First-principles data

Nb2CS2 in R-3m, sheet, 3 layers | PBE+D3(BJ) | mean distance to the nearest neighbour 2.327 Å | height between the outermost atoms 22.38 Å | mean spacing of the layers 8.364 Å
LaCo₂As₂ (lanthanum cobalt arsenide) in #139, (101) face, 11.4 Å thick layer | GGA-PBE | density of states within about 0.2 eV of the Fermi level 0.667 states/eV per atom | spin polarisation near the Fermi level 10.86 % | largest spin moment on one atom 0.809 μB
GeSi₄C₅ in #160, neutral vacant Si site (site 3 of 4), 40-atom cell, μi = μi(pure element) | r²SCAN (remark: doubtful: it includes the strain energy of another functional's geometry) | formation energy 7.38 eV
BiSbSe₃ in #160 | PET-OMAD-S+D3(BJ) (machine-learned potential) | formation energy -0.32 eV per atom
Na₂MoO₄ (sodium molybdenum oxide) in #141, W substitutional on Mo, 1/4 substitution | GGA-PBE | calculated widest gap near the Fermi level 4.347 eV | calculated gap between filled and empty levels 4.347 eV [observed: undoped Na2MoO4 (Fd-3m): optical gap = 4.57 eV (absorption edge from [F(R)hv]^2 plot, UV-Vis diffuse reflectance)]
LaSi (lanthanum silicide) in #63, (100) face, 11.5 Å thick layer | r²SCAN | work function 3.43 eV
Cd₂HgF₆ (cadmium mercury fluoride) in #71, (100) face, 5.8 Å thick layer | GGA-PBEsol | surface energy 0.55 J/m²
Si₃Ge in #156 | r²SCAN | formation energy 0.02 eV per atom
skippenite (Bi2Se2Te) in R-3m, sheet, 1 layer | GGA-PBEsol | ionization potential 5.73 eV
chalcopyrite BeSnAs2 in I-42d, (110) surface, 15.8 Å film | PBEsol+D3(BJ) | ionization potential 4.90 eV
ZrTi₃Mo₄Si₈ (zirconium titanium molybdenum silicide) in #5, neutral Ti-on-Mo antisite (next to 6 Si), 32-atom supercell | GGA-PBE | density of states within about 0.4 eV of the Fermi level 0.640 states/eV per atom
ZrO₂ (zirconium oxide) in #137, neutral O interstitial, 24-atom supercell | GGA-PBE | calculated widest gap near the Fermi level 3.332 eV | calculated gap between filled and empty levels 3.332 eV [observed: undoped ZrO2 (tetragonal, P42/nmc): band gap = 5.8 eV]
VMoN₂ (vanadium molybdenum nitride) in #164, Ti substitutional on Mo (site 2 of 2), 1/8 substitution | AM05 (remark: doubtful: it includes the strain energy of another functional's geometry) | substitution energy -2.23 eV
Cd₂SSe in #166, neutral Se-on-S antisite, 28-atom cell, μi = μi(pure element) | PBE+D3 (remark: doubtful: it includes the strain energy of another functional's geometry) | formation energy 0.28 eV
AlGaAs₂ (aluminum gallium arsenide) in #8, (010) face, 17.9 Å thick layer | r²SCAN (remark: doubtful: it includes the strain energy of another functional's geometry) | surface energy 0.71 J/m²
OsO₂ (osmium oxide) in #136, (100) face, 11.2 Å thick layer | GGA-PBEsol | density of states within about 0.2 eV of the Fermi level 0.512 states/eV per atom
GaAl₅N₆ (gallium aluminum nitride) in #8, C substitutional on N (site 6 of 6), 8.33% C-doped | GGA-PBE | lattice constant a 16.47 Å | lattice constant b 3.155 Å | lattice constant c 5.065 Å | mean distance from the doped site to its 4 nearest neighbours 1.969 Å | change in volume per atom 1.380 %
β-Ge₃N₄ in #176 | r²SCAN | volume 12.4 Å³ per atom
Mn-Co-Ni compound MnCoNi₂ in #47 | LDA (remark: not the ground state) | formation energy 0.06 eV per atom
SnGe₆Pb in #156 | PW91 | density of states within about 0.4 eV of the Fermi level 0.117 states/eV per atom
ZrTaC₂ (zirconium tantalum carbide) in #123, neutral O at an interstitial site, 32-atom cell, μi = μi(pure element) | LAK (remark: doubtful: it includes the strain energy of another functional's geometry) | formation energy 1.72 eV
In4Sb3As in P-43m | MACE-MPA-0 (machine-learned potential) | Vickers hardness (empirical estimate) 2.687 GPa | longitudinal speed of sound in a polycrystal 3.513 km/s | transverse speed of sound in a polycrystal 1.814 km/s | elastic Debye temperature 185.7 K
CdZn2S2Se in P3m1, (11-20) surface, 7.9 Å film | GGA-PBEsol | calculated smallest direct gap 1.901 eV
MgCdTe₂ (magnesium cadmium telluride) in #122, (110) face, 9.1 Å thick layer | optB88-vdW | electron affinity 3.58 eV
NaSb (sodium antimonide) in #14, (001) face, 5.6 Å thick layer | HSE06@PBE | calculated smallest direct gap 1.666 eV [observed: bulk NaSb (monoclinic, P21/c): band gap = 0.8 eV (approximate)]
rock-salt NaF in Fm-3m, (001) surface, 13.9 Å film | HSE06@PBE | calculated band gap 7.76 eV [observed: bulk NaF (Fm-3m): band gap = 11.5 eV (approximate)]
Zn₃Cd₂HgS₆ (zinc cadmium mercury sulfide) in #6 | GGA-PBEsol | density 5.127 g/cm³ | mean distance to the nearest neighbour 2.383 Å | lattice constant a 6.903 Å | lattice constant b 3.937 Å | lattice constant c 9.700 Å | β of the conventional cell 91.04 °
Ti-Nb-Cu compound TiNbCu₂ in #10, (100) face, 14.4 Å thick layer | SevenNet-l3i5 (machine-learned potential) | surface energy 1.90 J/m²
Ti3S4 in P63/m, (0001) surface, 6.7 Å film | GGA-PBEsol | work function 4.73 eV
Co-Ir compound CoIr in #123 | r²SCAN | net magnetic moment 0.88 μB per atom
perovskite GdScO₃(001) surface, 8.2 Å thick layer | MACE-MPA-0+D3(BJ) (machine-learned potential) | surface energy 1.76 J/m²
Si₂GeSn(112̄0) surface in #160, H-passivated thin film, t = 10.3 Å | r²SCAN | distance between the film's outermost nuclei other than H 8.413 Å | shortest distance between two atoms other than H 2.392 Å